[r2SCAN] Pt2GeSn(100) surface (Pmmn, No. 59), d_slab = 7.9 Å: E_surf = 1.09 J/m^2
[r2SCAN] NbPd2 (Immm), (010) surface, 5.9 Å film: E_surf = 2.53 J/m^2